DFT results

α-cristobalite SiO2(101) with 4.9 Si-H per nm², reaction Si-H* + MoOCl4 → Si-(MoOCl4·H)*, 1.63 nm² cell | r2SCAN+rVV10 | Bader charge of the reacting Si atom at the transition state: 3.28 e | Bader charge of the reacting H atom at the transition state: -0.57 e | Bader charge of the reacting Mo atom at the transition state: 2.35 e | Bader charge of the reacting O atom at the transition state: -0.93 e